First-principles data

Q: What does r²SCAN give for RbLiBeF4 (space group No. 33)?
A: The magnetic moment is 0.00 μB/atom.

Task: estimate the r²SCAN result for ThMn4As4 (space group No. 10).
Answer: magnetic moment 0.00 μB/atom

Task: estimate the HSE result for Cs3BAsP (space group No. 9).
Answer: magnetic moment 0.00 μB/atom

Q: What does r²SCAN+D4 give for TiI2F2 (space group R3)?
A: The magnetic moment is 0.00 μB/atom.